Computed values

bixbyite In2O3 [Ia-3], Sn on In's site next to Zn on In's site, charge 0, on the In site with 6 O at 2.13 to 2.23 Å and the In site with 6 O at 2.18 Å by r2SCAN (remark: such values missed their lab check, which had only other elements) => initial-state contribution to the In 3d XPS binding-energy shift from the pristine crystal, averaged over 2 atoms 2.9 Å from the defect centre 0.00 eV, initial-state In 3d core-level shift ΔEB with respect to the perfect crystal for the atom at 3.9 Å from the defect centre -0.11 eV, initial-state In 3d core-level shift ΔEB with respect to the perfect crystal for the atom at 4.5 Å from the defect centre -0.15 eV
CuAu-type InGaAs2, defect pair of tellurium at the arsenic position and a missing arsenic atom, alternating In and Ga (001) planes (real alloy largely random), charge state 0 by r2SCAN (remark: such values missed their lab check, which had only other elements; one k-point can split like atoms by about 0.3 eV) => initial-state In 3d core-level shift ΔEB with respect to the perfect crystal for the atom at 4.6 Å from the defect centre -0.19 eV, initial-state In 3d core-level shift ΔEB with respect to the perfect crystal for the atom at 4.7 Å from the defect centre 0.18 eV, initial-state Ga 2p core-level shift ΔEB with respect to the perfect crystal for the atom at 4.7 Å from the defect centre 0.11 eV